## K2GeI4 in I4/mmm
PET-OMAD-S (machine-learned potential) results
remark: without LO-TO splitting
highest optical phonon frequency at Γ: 100 cm^-1

## Ag2CdSiSSe3 in #8
GAM results
remark: without LO-TO splitting
highest optical phonon frequency at Γ: 462 cm^-1

## YSc4Ir5 in #123
DFT-PBEsol results
remark: without LO-TO splitting
highest optical phonon frequency at Γ: 335 cm^-1

## Ti3Ni2Si3Ge in #8
PET-OMat-S (machine-learned potential) results
remark: without LO-TO splitting
highest optical phonon frequency at Γ: 479 cm^-1

## NiAl5 in #164
EAM (force field) results
remark: without LO-TO splitting
highest optical phonon frequency at Γ: 300 cm^-1

## TiPdAl in #194
PET-OMat-S (machine-learned potential) results
remark: without LO-TO splitting
highest optical phonon frequency at Γ: 307 cm^-1

## In6BSb7 in #146
DFT-r2SCAN results
remark: without LO-TO splitting
highest optical phonon frequency at Γ: 480 cm^-1

## Sc3Ti5N8 in #166
MACE-MPA-0 (machine-learned potential) results
remark: without LO-TO splitting
highest optical phonon frequency at Γ: 592 cm^-1

## C38H22 in #14, at 0.5 GPa
r2SCAN+D3(BJ) results
remark: without LO-TO splitting
highest optical phonon frequency at Γ: 3222 cm^-1

## In7P6Sb in #160
PET-OMat-S (machine-learned potential) results
remark: without LO-TO splitting
highest optical phonon frequency at Γ: 314 cm^-1

## Sr4PBiO in #107
DFT-PBEsol results
remark: without LO-TO splitting
highest optical phonon frequency at Γ: 323 cm^-1

## B3P2As in #25, at 4 GPa
DFT-PBEsol results
remark: without LO-TO splitting
highest optical phonon frequency at Γ: 815 cm^-1